Calculated properties

r2SCAN ΔSCF on r2SCAN+rVV10 geometries run on Ru(0001) fully covered with fcc-site H, surface Ru atom (bonded to 3 H and 9 Ru, and to Si of the adsorbate; 0.1 Å above the adsorbate-free surface's top heavy atom) beside intact adsorbed SiH3(NEt2), areal coverage of 0.99 per square nanometer (remark: its lab check passed, but had no case like this) finished: core-level Ru 3d5/2 binding energy (from the Fermi level, calibrated to one measured line) = 279.73 eV, core-level Ru 3d5/2 binding-energy shift (relative to the substrate's own line) = -0.26 eV, initial-state part of the Ru 3d5/2 shift (relative to the substrate's own line) = -0.16 eV, final-state (screening) part of the Ru 3d5/2 shift (relative to the substrate's own line) = -0.10 eV